Formula; Case; Functional; Remark; Hf 4f7/2 BE shift from the substrate signal [eV]; ΔBE_initial(Hf 4f7/2) vs. substrate peak [eV]; Final-state component of the Hf 4f7/2 CLS (referenced to the substrate line) [eV]
bare monoclinic HfO2(-111); Hf atom (bonded to 4 N, and to 2 O of the surface) of intact adsorbed Hf(NMe2)4, coverage 0.76 per nm²; r2SCAN ΔSCF on r2SCAN+rVV10 geometries; "its lab check passed, but had no case like this; less sure for a transition metal in a compound"; -0.98; -0.99; 0.01